Ni₂AuAg [Fm3̄m, cubic]; MACE-MPA-0 (machine-learned potential); energy of formation 0.21 eV per atom